1. orthorhombic GeSe (Cmcm): rev-vdW-DF2 density 5.47 g/cm³, energy above competing phases 34 meV/atom [experiment: GeSe (orthorhombic, Pnma): density = 5.6 g/cm³ (298 K)]
2. rhombohedral Mo₃N₂ (R3̄m): PBEsol magnetic moment 0.00 μB/atom
3. La5Si3O13 (P63/m): r2SCAN largest atomic moment 0.17 μB, magnetisation 0.00 T, lead of parallel spins over the best other order -2 meV per magnetic atom
4. orthorhombic YGeH (Cmcm): vdW-DF-cx magnetic moment 0.00 μB/atom
5. monoclinic Zn₃(PO₄)₂ (C2/c): HSE06 calculated least direct gap 5.67 eV, density 3.46 g/cm³, energy above competing phases 32 meV/atom [experiment: density = 3.83 g/cm³ (monoclinic)]
6. trigonal DyHfN₂I (P3m1): r2SCAN with independent particles and G0W0's gap Abbe number 20.7, spread of the onset of absorption between polarisations 0.08 eV, electronic permittivity by independent particles 5.94, limiting solar efficiency of a film 500 nm thick 0.9 %, absorption coefficient at 589 nm 0.00 per μm
7. monoclinic Y₄ZrRu₂N (C2/c): r2SCAN shear modulus 38 GPa, Young's modulus 102 GPa
8. trigonal MgZn₂P₂ (P3̄m1), temperature: 600, bands: hse06, carriers: electrons, doping: 19: AMSET without the carriers' screening of phonons (r2SCAN's bands fitted to HSE06's, with spin-orbit coupling) mobility of electrons at 600 K by AMSET 74 cm²/(V s), mobility of electrons at 600 K by AMSET along the second-best axis 75 cm²/(V s), share of polar phonons in the pure crystal's scattering of electrons at 600 K 95 %, rate at which polar phonons scatter electrons in the pure crystal at 600 K 91.8 per ps, mobility with 10¹⁹ electrons per cm³ at 600 K by AMSET 67 cm²/(V s), conductivity with 10¹⁹ electrons per cm³ at 600 K by AMSET 107 S/cm
9. triclinic MnGa₃O₆ (P1): r2SCAN+U bulk modulus 213 GPa
10. orthorhombic CsPrCuTe₃(110) surface (Cmcm): r2SCAN+rVV10 work function 4.52 eV
11. Ti2GeO6 (Pnnm): HSE06 calculated band gap 3.27 eV
12. Na2CdSnS4 (Pmn21): r2SCAN+rVV10 lowest optical vibration at Γ 32 cm⁻¹, highest vibration at Γ, with the longitudinal shift 387 cm⁻¹, mean frequency of the polar vibrations 121 cm⁻¹